Calculated properties

crystal  space group  case  theory  remark  result
trigonal Al$_{3}$Cu$_{2}$  P-3m1  O in an interstitial position ($\mathrm{O_{i}}$), having pushed one Cu off its site  r²SCAN + defect scattering theory  not checked against measurements; less reliable, as a host atom has left its site; another form has nearly the same energy  direction-averaged residual resistivity per atomic percent in the dilute limit 27.2 μΩ cm per at.%; a-axis residual resistivity per atomic percent in the dilute limit 25.0 μΩ cm per at.%; dilute-limit defect resistivity per at.% for current along c 31.5 μΩ cm per at.%
Si(110) with a full monolayer of atomic H in atop positions  -  ordered monolayer of the alkyne C8H6 (Si-H* + R-C≡CH → Si-CH=CHR*, R = phenyl), 3.19 molecules per nm², 2 per cell  BEEF-vdW on rev-vdW-DF2 geometries  not checked against measurements  monolayer formation energy per molecule from the uncoated substrate and the vapor (negative values favorable) -2.10 eV
α-Ga$_{2}$O$_{3}$ (R-3c) with a 6.25% Hf fraction on the Ga sublattice (2.6×10²¹ cm⁻³)  -  periodic array of neutral dopants, at the undoped r2SCAN lattice, no spin-orbit coupling  DFT-r2SCAN  the same calculation in HSE06 missed its lab check  electron optical mass parallel to c for the rigid-band host at equal carrier concentration 0.563 m0; m*$_{opt}$ ⊥ c (undoped host, rigid bands, same n) 0.526 m0
2H-AlN  -  As incorporated on the Al sublattice (AsAl), charge -1, 1 unpaired electron, no free-carrier scattering, averaged over directions  HSE06 (partly with r²SCAN force constants) + T-matrix and Boltzmann transport  the same calculation in r2SCAN missed its lab check on dopants that give free carriers; the defect's scattering is probably a little low; leaves out scattering by the defect's spin or reorientation; rough, as it's largely extrapolated to long waves; from a small supercell, whose images affect the defect strongly  k$_{L}$ (300 K, defect conc. 1e21 cm⁻³) 32.4 W m⁻¹ K⁻¹
tetragonal NbP  I4$_{1}$md  freestanding 1.75 nm thick membrane with (112) surface orientation, made, 16 atomic layers, unlike faces with the top one Nb-terminated, 300 K, current along [11-1]  PBEsol + non-self-consistent spin-orbit coupling on rescaled r²SCAN geometries  not checked against measurements; functionals differ widely on its moments  ballistic-limit G/W (chemical potential shift Δμ = -0.2 eV) 3.24 G₀/nm; ballistic-limit G/W (chemical potential shift Δμ = -0.1 eV) 2.84 G₀/nm; ballistic-limit G/W (chemical potential shift Δμ = +0.1 eV) 3.24 G₀/nm; ballistic-limit G/W (chemical potential shift Δμ = +0.2 eV) 4.65 G₀/nm
α-quartz SiO2(0001) with 9.7 F per nm²  -  etch step (*O)2SiF2 + F(g) → (*O)SiF3 + *O• (F• breaking the Si-O back bond, from the Si side), 1.44 nm² cell  HSE06-D3(BJ)//r²SCAN+rVV10 with a CCSD(T) cluster correction  not checked against measurements  reactant adsorption energy before reaction (negative means binding) -0.04 eV; reaction energy from the separated reactants to the product -0.37 eV
a shorted capacitor of wurtzite Al0.67Sc0.33N (0001) between Mo(110) electrodes  -  8 cation planes thick, ordered alloy with zigzag chains of the rarer cation, bcc Mo strained to fit the film, abrupt single-domain model, with Sc in place of all the outermost cations at its top interface, polarized away from the top interface, planes counted from the interface that the polarization points away from  r²SCAN+rVV10  not checked against measurements  average Bader charge of the cations in cation plane 1 1.73 e; average Bader charge of the cations in cation plane 2 2.19 e; average Bader charge of the cations in cation plane 3 2.22 e; average Bader charge of the cations in cation plane 4 2.22 e; average Bader charge of the cations in cation plane 5 2.22 e; average Bader charge of the cations in cation plane 6 2.22 e
polar orthorhombic HfO$_{2}$  Pca2$_{1}$  complex of Y incorporated on the Hf sublattice and the O vacancy (YHf–VO), in its lowest form at each charge  DFT-r2SCAN  the supercell may bias an open shell's anisotropy; not checked against measurements  lowest principal elastic dipole moment at charge 0 (positive sign: defect expands the lattice) 4.5 eV; median of the three elastic dipole tensor eigenvalues for the defect with charge 0 (positive when the crystal tends to expand) 5.3 eV; maximum eigenvalue of the elastic dipole tensor P$_{ij}$ for q = 0 (positive = expansive) 8.1 eV
cubic Y$_{2}$O$_{3}$  Ia-3  complex of F incorporated on the O sublattice and N incorporated on the O sublattice (FO–NO), charge +1, spin 1/2, about C1 symmetry, nucleus: O with 4 Y at 2.26 to 2.30 Å, 2.95 Å from the atom with the most spin  DFT-HSE06  -  isotropic ¹⁷O HFCC -4.45 MHz; ¹⁷O anisotropic hfi parameter (A∥ − a)/2 -3.73 MHz; ¹⁷O quadrupole coupling constant -0.62 MHz; asymmetry parameter of the electric-field-gradient (EFG) tensor 0.07; N↑ − N↓ in the atom's Voronoi cell 0.021 electrons; integrated s spin density inside the atomic PAW sphere 0.001 electrons
amorphous In-Ga-Zn-O (In:Ga:Zn = 3:2:1)  -  O atom (bonded to 3 In; 2.72 Å from the defect) at an O vacancy holding one H (charge -1; as H on metal; the missing O was bonded to 4 In; nearest metals In at 1.9 Å, In at 2.1 Å, In at 2.4 Å, In at 2.9 Å and Ga at 3.5 Å)  HSE06 on r²SCAN geometries  such values missed their lab check; a learned potential made the glass; it may ionize in a larger cell; metals trap two of the electrons, and in HSE06 such forms are almost never as stable as charge +1  NQCC C_Q for ¹⁷O 6.57 MHz
H$_{2}$O adsorbed on a (111) rhodium surface already carrying 1.9 ethylcyclopentadienyl ligands per square nanometer  -  1.57 nm² cell  r²SCAN+rVV10//rev-vdW-DF2  the same calculation in rev-vdW-DF2 missed its lab check on clean surfaces; the slab's lower magnetic state isn't used  adsorption energy E$_{ads}$ (negative = bound) -0.51 eV
TiN  Fm-3m  C trapped at a vacancy of N, C next to 6 Ti, including the vacancy's formation, C taken from diamond, removed N referred to the pure element  r²SCAN+rVV10 on rescaled r²SCAN geometries  not checked against measurements  solution energy without ZPE correction 1.70 eV
W(110), with half a layer of O in threefold hollows (2×1)  -  Zn atom (in C2H5Zn; bonded to C, and to 3 W of the surface) of the adsorbed product of the step ZnEt2 → ZnEt* + Et*, coverage 0.88 per nm²  RPBE ΔSCF on r²SCAN+rVV10 geometries  its lab check passed, but had no case like this; its calibration, in a metal, may not carry over; the product may have lower forms  E$_{B}$(Zn 2p3/2) (E$_{F}$ = 0, calibrated to one experimental line) 1021.38 eV
amorphous In-Ga-Zn oxide (In:Ga:Zn = 2:1:2)  -  Zn atom (bonded to 5 O; 2.83 Å from the defect) at two interstitial H from a split H2 (charge 0; as one H on metal and a hydroxyl; the metals nearest to either H are Zn at 1.6 Å, In at 2.7 Å, In at 2.8 Å, Zn at 2.8 Å and In at 3.1 Å)  DFT-r2SCAN  not checked against measurements; a learned potential made the glass; with the core hole its sign may differ  Zn 1s XPS binding energy shift (initial-state approximation) referenced to the mean of all Zn sites in the defect-free film 0.01 eV; initial-state zinc 1s core-electron binding energy minus that of the same atom without the defect 0.28 eV
amorphous InGaZnO4 (cooled at 3 K/ps)  -  In atom (neighbours O at 2.17, 2.17, 2.20, 2.23 and 2.34 Å; H at 1.93 Å; nearest metal Ga at 3.05 Å; 1.93 Å from the defect) at an O vacancy holding two H (charge +2; as one H on metal and a hydroxyl; the missing O was bonded to 2 In and 2 Zn; nearest metals In at 2.1 Å, In at 2.1 Å, Zn at 2.2 Å, Zn at 2.5 Å and Ga at 3.4 Å)  r²SCAN ΔSCF  not checked against measurements; a learned potential made the glass; without the cell's charged background, about 0.2 eV higher per unit of positive charge  XPS chemical shift ΔE$_{b}$ of the In 3d level relative to its mean in the defect-free film 0.57 eV
tetragonal rutile SnO$_{2}$  -  Tc incorporated on the Sn sublattice (TcSn), charge 0, spin 3/2, about D2h symmetry, nucleus: Sn with 6 O at 2.06 to 2.07 Å, 3.71 Å from the atom with the most spin, mean of 4 alike, the lower in isotropic coupling's size of 2 such  DD-PBE0 on HSE06 geometries  -  N↑ − N↓ in the atom's Voronoi cell 0.003 electrons
Y-doped wurtzite AlN with Y on 25% of cation sites, confined to alternate (0001) planes  -  stress-free, Al36Y12N48 cell, lowest unconstrained path found for polarization reversal in 48 formula units  DFT (LDA)  not checked against measurements  ferroelectric switching energy barrier 63.3 meV per formula unit
Ru(CH$_{3}$C(O)CHC(CH$_{2}$)O) adsorbate on the RuAl(110) slab with a terminating layer of Al and Ru  -  -  rev-vdW-DF2  this method missed its lab check  formation energy relative to Ru(s), CH$_{4}$(g), H$_{2}$O(g) and H$_{2}$(g) 5.09 eV
amorphous In-Ga-Zn-O (In:Ga:Zn = 2:3:1)  -  O atom (bonded to 3 Ga at 1.83 to 1.96 Å), defect-free, quenched sample 3  LAK on r²SCAN geometries  such values missed their lab check; a learned potential made the glass  NQCC C_Q for ¹⁷O 3.89 MHz
amorphous Ga-Zn oxide (Ga:Zn = 5:1)  -  Ga atom (bonded to 4 O; 3.37 Å from the defect) at interstitial H (charge -1; as H on metal; nearest metals Ga at 1.6 Å, Zn at 2.2 Å, Zn at 2.8 Å, Ga at 2.9 Å and Ga at 3.0 Å)  LAK on r²SCAN geometries  such values missed their lab check; a learned potential made the glass; usually not the lowest form at this charge; the sign means little, as η is near 1  ⁷¹Ga quadrupole coupling constant (C_Q) 10.8 MHz
non-crystalline In-Zn oxide of metal composition In:Zn = 5:1  -  O atom (bonded to 1 In and 3 Zn; 3.85 Å from the defect) at interstitial H (charge +1; as a hydroxyl; nearest metals Zn at 2.4 Å, In at 2.6 Å, Zn at 2.7 Å, In at 2.7 Å and In at 2.8 Å)  DFT-r2SCAN  not checked against measurements; a learned potential made the glass; without the cell's charged background, about 0.2 eV higher per unit of positive charge; with the core hole its sign may differ  O 1s XPS binding energy shift (initial-state approximation) referenced to the mean of all O sites in the defect-free film 0.38 eV; initial-state oxygen 1s core-electron binding energy minus that of the same atom without the defect 0.11 eV
atomic Cl on RuSi(110) (CsCl structure, Ru/Si termination) precovered with 12.3 O nm⁻²  -  0.97 nm² cell  rev-vdW-DF2  this method missed its lab check on clean surfaces; the surface itself rearranges; the layer rearranges into a higher form than its reference, and a lower one may exist; an adsorbed state may be short-lived; the layer has a lower arrangement that the search missed; the search may have missed a lower arrangement of the layer; may include a further rebuilding of the surface  adsorption energy E$_{ads}$ (negative = bound) -3.25 eV
non-crystalline In-Zn oxide of metal composition In:Zn = 1:5  -  O atom (bonded to 2 In and 2 Zn at 1.94 to 2.17 Å), defect-free, quenched sample 4  LAK on r²SCAN geometries  such values missed their lab check; a learned potential made the glass  NQCC C_Q for ¹⁷O -1.06 MHz
4H-SiC  P63mc  B on Si's site next to interstitial F, 4H polytype, charge -1, spin 1/2, on the quasi-cubic site of Si, about C1 symmetry, nucleus: Si with 4 C at 1.80 to 1.91 Å, 1.8 Å from the atom with the most spin  r²SCAN on HSE06 geometries  this charge is never the stable one; the isotropic part lacks core polarization  ²⁹Si isotropic hyperfine coupling constant -9.42 MHz; anisotropic part b of the silicon-29 hyperfine interaction (where A∥ = a + 2b) -2.79 MHz